low-cristobalite SiO2 (101) facet terminated by single silanols at 4.9/nm², Hf atom (in C9H24HfN3; bonded to 3 N, and to 2 O of the surface) of the adsorbed product of the step O-H* + Hf(NEtMe)4 → O-Hf(NEtMe)3* + HNEtMe, coverage 0.61 per nm² | HSE06 ΔSCF on r2SCAN+rVV10 geometries (remark: its lab check passed, but had no case like this; its calibration, in a metal, may not carry over; the product may have lower forms; less sure for a transition metal in a compound) | Hf 4f7/2 core-level binding energy (CLBE, from the surface's pre-adsorption vacuum level, aligned to one measured peak) 20.92 eV